First-principles data

SevenNet-l3i5 (machine-learned potential) predicts that PbAl₂B₂O₇ in R32, No. 155 has a Voigt–Reuss–Hill shear modulus of 29.33 GPa, a Young's modulus (Voigt–Reuss–Hill average) of 79.77 GPa, a C11 of 172.3 GPa, a C12 of 60.71 GPa, a C13 of 64.94 GPa and a C33 of 133.6 GPa.